Simulation summary

hybrid DFT (HSE06) gives the MnCoPt2Ni2(110) surface (P2/m) (thickness t = 13.7 Å) a total magnetic moment per atom of 1.52 Bohr magnetons per atom. r²SCAN+rVV10 gives Mn3Si (Fm-3m) (remark: doubtful: the cells may be in different spin or electronic states, so their differences needn't come from the stated change) a total magnetic moment per atom of 0.75 Bohr magnetons per atom. HSE12s gives the Co2Cu5(100) surface (C2/m) (thickness t = 8.2 Å) a total magnetic moment per atom of 0.58 Bohr magnetons per atom. r²SCAN-L predicts that ZrFeNiPd3 (R3m) has a total magnetic moment per atom of 0.57 Bohr magnetons per atom. DFT (r2SCAN) predicts that the FePd5(010) surface (Cmmm) (thickness t = 17.2 Å) has a total magnetic moment per atom of 0.85 Bohr magnetons per atom. DFT-PBEsol gives Fe5Ga (C2/m) a total magnetic moment per atom of 1.82 Bohr magnetons per atom. HSEsol predicts that the (100) surface of SrFeB (P4/nmm) (5.5 Å film) has a total magnetic moment per atom of 0.61 Bohr magnetons per atom. DFT (r2SCAN) predicts that CrAu8 (I4/mmm) has a total magnetic moment per atom of 0.50 Bohr magnetons per atom. hybrid DFT (HSE06) predicts that a (10-10) slab of Mg6MnGa2 (thickness: approx. 14 Å, indexing: ordered cell, substitution: In for outermost Ga) has a total magnetic moment per atom of 0.45 Bohr magnetons per atom. hybrid DFT (HSE06) gives FeRh4ZnPb2 (P4/mmm) a total magnetic moment per atom of 0.55 Bohr magnetons per atom. MS2 gives Fe4Co8Si3Ge (Pm-3m) a total magnetic moment per atom of 1.45 Bohr magnetons per atom. TASK gives MnAl4 (I4/m) a total magnetic moment per atom of 0.51 Bohr magnetons per atom. DFT-PBEsol gives the (10-11) surface of CeAl2Ge2 (P-3m1) (9.7 Å film) a total magnetic moment per atom of 0.20 Bohr magnetons per atom. DFT (LDA) gives the (010) surface of LiVTiSe4 (Cm) (8.7 Å film) a total magnetic moment per atom of 0.13 Bohr magnetons per atom. hybrid DFT (HSE06) gives the Rh5Ni4(101) surface (I4/mmm) (thickness t = 6.6 Å) a total magnetic moment per atom of 1.13 Bohr magnetons per atom. DFT-PBEsol predicts that the (100) surface of SmRhO3 (Pnma) (5.7 Å film) has a total magnetic moment per atom of 1.00 Bohr magnetons per atom. DFT (LDA) predicts that the Fe2Ir3Zn(110) surface (P4/mmm) (thickness t = 7.6 Å) has a total magnetic moment per atom of 0.76 Bohr magnetons per atom. DFT-PBEsol predicts that Fe3Pd4Ni (I4/mmm) has a total magnetic moment per atom of 1.38 Bohr magnetons per atom. DFT (LDA) predicts that a (110) film of FeIr4Zn (about 8 Å thick) (remark: not the ground state) has a total magnetic moment per atom of 0.39 Bohr magnetons per atom. DFT-PBEsol predicts that FeSbTe (Pnma) (remark: not the ground state) has a total magnetic moment per atom of 0.78 Bohr magnetons per atom. r²SCAN+rVV10 gives the MnIr2Ni6(001) surface (P-1) (thickness t = 21.6 Å) (remark: not the ground state) a total magnetic moment per atom of 0.99 Bohr magnetons per atom. hybrid DFT (HSE06) predicts that the Hf2MnIr(110) surface (P4/mmm) (thickness t = 9.0 Å) has a total magnetic moment per atom of 0.45 Bohr magnetons per atom. DFT (LDA) predicts that the HfTaMn2(110) surface (P4/mmm) (thickness t = 4.3 Å) has a total magnetic moment per atom of 0.64 Bohr magnetons per atom. hybrid DFT (HSE06) predicts that KFeMo2O8 (P-3m1) has a total magnetic moment per atom of 0.42 Bohr magnetons per atom.